Calculated properties

WMn2Ga (space group P4/mmm), (110) surface, 8.4 Å film by DFT (PBEsol) => net magnetic moment μ 0.6 μB per atom
Mg2Th (space group Fd-3m) by HSE06 hybrid DFT => density of electronic states g(E) within roughly 0.4 eV on either side of the Fermi level 0.837 states/eV per atom
HgSb2, thin (110)-oriented layer, roughly 10 angstroms thick by DFT (PBEsol) => WF 4.4 eV
SrB2C2 (space group I4/mcm), (101) surface, 8.9 Å film by DFT (PBEsol) => surface formation energy 1.3 J m⁻²
MgHgZn4S6 (space group P3m1), neutral Mg-on-Zn antisite (site 4 of 4), 36-atom cell by revPBE0 => calculated widest DOS gap near the Fermi level EF 2.932 eV, calculated ε(lowest unoccupied) − ε(highest occupied) 2.932 eV
orthorhombic Ti3Ta (100) surface (space group Imm2, no. 44), 8.4 Å thick film by HSE06 hybrid DFT => WF 3.4 eV
InAl5P4As2 (space group Pm) by HSE06 hybrid DFT => calculated widest DOS gap near the Fermi level EF 2.116 eV, calculated ε(lowest unoccupied) − ε(highest occupied) 2.116 eV
orthorhombic VCo5 (space group Cmmm, no. 65) by DFT (PBEsol) (remark: doubtful) => cell length a 3.469 angstrom, unit-cell parameter b 10.49 angstrom, c lattice constant 3.468 angstrom, density 9.098 g cm⁻³, avg. NN distance rNN 2.433 angstrom, shortest nearest-neighbor distance 2.419 angstrom